Calculated properties

## indium impurity at the (10-12)[1-210] symmetric tilt boundary in hexagonal close-packed ruthenium, Ru-site substitution, d = 1.3 Å from the GB plane, GB area per solute 0.69 nm²
r2SCAN results
remark: this method missed its lab check
solute binding energy relative to a substitutional site in bulk Ru, negative if bound: -0.34 eV